formula; space group; case; theory; remark; result
cubic BN (F-43m) with a 3.12% Sn fraction on the B sublattice (2.7×10²¹ cm⁻³); -; regularly spaced neutral dopants, constrained to the pristine r2SCAN cell; DFT-r2SCAN; not checked against measurements; "mean lattice strain Δa/a on cell relaxation 1.485 %; Δa/a per unit doping concentration 5.59 Å3; calculated bandgap variation arising from impurity-induced lattice strain alone -0.058 eV"
4H-SiC; -; boron-for-carbon substitution complexed with a sulfur-for-carbon substitution, 4H polytype, charge 0, spin 1/2, on the hexagonal site of C and the quasi-cubic site of C, about C1 symmetry, nucleus: Si with 3 C at 1.84 Å and 1 S at 2.28 Å, with the most spin; DFT-HSE06; "probably depends on the cell's size; the isotropic part lacks core polarization"; "smallest-magnitude principal value of the ²⁹Si hyperfine tensor -18.3 MHz; intermediate-magnitude principal value of the ²⁹Si hyperfine tensor -18.5 MHz; largest-magnitude principal component of A(²⁹Si) -101 MHz"
wurtzite AlN; P6_3mc, #186; zirconium-for-aluminum substitution complexed with a zirconium-for-aluminum substitution, charge -1, spin 1/2, about Cs symmetry, nucleus: Zr with 5 N at 2.11 to 2.62 Å, part of the defect and with the most spin; r²SCAN on HSE06 geometries; -; atomic spin population (Voronoi partitioning) 0.348 electrons
the aqueous conversion of [ZnBr2(H2O)2] (tetrahedral, singlet) to [ZnBr2(H2O)3] (trigonal bipyramidal, singlet); -; balanced by liquid water; PBE0-D3(BJ)/SMD//B3LYP-D4 with no outer waters; not checked against measurements; standard Gibbs energy change at 25 °C 8.5 kJ mol⁻¹